First-principles data

With BEEF-vdW, we obtain for MoCrPt6 (P4/mmm, no. 123) (+2% biaxial strain in the (100) plane) a density of states within about 0.2 eV of the Fermi energy of 0.872 states/eV per atom, a spin polarization P close to the Fermi level of 45.23 % and a largest single-site spin moment (m_max) of 3.261 μB.
Calculations on RuGa2 (P4/mmm, no. 123) with OFR2 yield a density of states within about 0.2 eV of the Fermi energy of 0.524 states/eV per atom and an average electron speed at the Fermi level of 4.655 10⁵ m/s.
Calculations on CrB-type NiB with PBEsol yield a density of states within about 0.2 eV of the Fermi energy of 0.285 states/eV per atom and an average electron speed at the Fermi level of 4.540 10⁵ m/s.
With LDA, we obtain for LuScMn4C4 (F222, no. 22) (+3.6% biaxial strain in the (001) plane) a density of states within about 0.2 eV of the Fermi energy of 0.845 states/eV per atom.
With OFR2, we obtain for CrCo2Ge (P4/mmm, no. 123) (+0.8% biaxial strain in the (110) plane) a density of states within about 0.2 eV of the Fermi energy of 0.422 states/eV per atom, an average electron speed at the Fermi level of 2.728 10⁵ m/s, a spin polarization P close to the Fermi level of 96.03 % and a largest single-site spin moment (m_max) of 2.198 μB.
Calculations on MgY2Ag (Fm-3m) with AM05 yield a density of states within about 0.2 eV of the Fermi energy of 1.246 states/eV per atom and an average electron speed at the Fermi level of 2.489 10⁵ m/s.
Calculations on NiAuIn (Imma, no. 74) (+1.6% uniaxial strain along [010]) with WC yield a density of states within about 0.2 eV of the Fermi energy of 0.460 states/eV per atom, a strain energy of 0.850 meV per atom and a uniaxial stress (tension positive) of 1.108 GPa.
With PBEsol, we obtain for Ca8Co (Fm-3m, no. 225) (remark: doubtful) a density of states within about 0.2 eV of the Fermi energy of 0.779 states/eV per atom.